Bi3 La1 Zr1 in No. 57 by r²SCAN+rVV10 -> resistivity × MFP, worst axis 164 ×10⁻¹⁶ Ω m²
MgNiSi2 in P21/m by r2SCAN meta-GGA -> Im ε_inter at ħω = 0.5 eV 25, Im ε_inter at ħω = 0.75 eV 16, Im ε_inter at ħω = 1 eV 16, Im ε_inter at ħω = 1.25 eV 11, Im ε_inter at ħω = 1.5 eV 11, Im ε_inter at ħω = 2 eV 14
Mn2PdPt in I4/mmm by r2SCAN meta-GGA -> minimum Mn–Pd interatomic distance 2.71 Å, minimum Mn–Pt interatomic distance 2.71 Å
Ba8Pd3As in R-3m by r²SCAN+rVV10 -> barium 5p occupation number per atom 6.0, mean energy of the filled barium 5p states measured from the Fermi level -14.32 eV, palladium 4d occupation number per atom 9.7, mean energy of the filled palladium 4d states measured from the Fermi level -2.96 eV, arsenic 4s occupation number per atom 1.8, mean energy of the filled arsenic 4s states measured from the Fermi level -9.81 eV
B2 Li1 Nd1 O6 Rb2 in No. 57 by r2SCAN meta-GGA -> energy separation between the two highest valence bands 0.00 eV
CaLa3Y2Te6 in C2/m by r²SCAN+rVV10 -> ⟨V_Bader⟩(Ca) 14.3 Å³, ⟨V_Bader⟩(La) 24.9 Å³, ⟨V_Bader⟩(Y) 17.5 Å³, ⟨V_Bader⟩(Te) 42.6 Å³
Cs₂NaCmBr₆ in No. 225 by r²SCAN+rVV10 -> cell volume per atom 36.2 Å^3/atom
Cu1 Ir1 Ti2 in No. 123 by r2SCAN meta-GGA -> magnitude of e²qQ/h at the Cu site 10.0 MHz, highest NQR transition frequency for Cu 5.01 MHz